r2SCAN-L predicts that WNbC₂ [No. 25] (in the unit cell of WMoC₂) has a DOS within ~0.2 eV of E_F of 0.605 states/eV per atom and a mean Fermi speed of 3.787 10⁵ m/s.

DFT (LDA) gives K₂CaCdSb₂ [No. 115] a ΔE_f of -0.72 eV atom⁻¹.